Computed values

According to r2SCAN+rVV10, cubic YN(100)/tetragonal ZrO2(100), lattice match 2 has a work of separation per unit area of 2.42 J m-2, a shortest nearest-neighbor distance across the interface of 2.27 Å and an interfacial dipole shift of -0.505 eV.

According to r2SCAN+rVV10, monoclinic Pd7Se2(001)/tetragonal CoPt(001) has a work of separation per unit area of 3.35 J m-2, a shortest nearest-neighbor distance across the interface of 2.41 Å and a work function difference (Pd7Se2 minus CoPt) of 0.522 eV.

According to r2SCAN+rVV10, zircon-type HfSiO4(100)/trigonal ZrSe2(0001) has a work of separation per unit area of 0.298 J m-2, a shortest nearest-neighbor distance across the interface of 3.11 Å and an interfacial dipole shift of -0.0336 eV.

According to r2SCAN+rVV10, monoclinic BiVO4(110)/2H-AgAlO2(11-20) has a work of separation per unit area of 1.09 J m-2, a shortest nearest-neighbor distance across the interface of 1.83 Å and an interfacial dipole shift of -0.191 eV.

According to r2SCAN+rVV10, rock-salt KF(100)/cubic LiBr(100), lattice match 2 has a work of separation per unit area of 0.270 J m-2, a shortest nearest-neighbor distance across the interface of 1.78 Å and an interfacial dipole shift of -1.32 eV.

According to r2SCAN+rVV10, cubic LiCl(100)/tetragonal AgInS2(101) has a work of separation per unit area of 0.252 J m-2, a shortest nearest-neighbor distance across the interface of 2.49 Å and an interfacial dipole shift of -1.20 eV.

According to r2SCAN+rVV10, R-3m GaGeTe(0001) on P4mm BaTiO3(100) has a work of separation per unit area of 0.344 J m-2, a shortest nearest-neighbor distance across the interface of 3.21 Å and an interfacial dipole shift of -0.232 eV.

At the r2SCAN+rVV10 level, I-42d CuInS2(110) on Pm-3m KTaO3(110) shows a work of separation per unit area of 1.09 J m-2, a shortest nearest-neighbor distance across the interface of 2.22 Å and an interfacial dipole shift of 0.838 eV.